a-InGaZnO4 (low density, 4.75 g/cc), O atom (of a hydroxyl; neighbours Zn at 2.07 Å (which has 5 O), In at 2.09 Å (4 O); H at 0.968 Å; 0.97 Å from the defect) at an O vacancy holding two H (charge +2; as one H on metal and a hydroxyl; the missing O was bonded to 2 In, 1 Ga and 1 Zn; nearest metals Zn at 2.0 Å, Ga at 2.1 Å, In at 2.6 Å, In at 2.7 Å and Ga at 3.3 Å); LAK on r2SCAN geometries (remark: such values missed their lab check; a learned potential made the glass); quadrupole coupling C_Q of ¹⁷O 7.44 MHz; field-gradient asymmetry η 0.71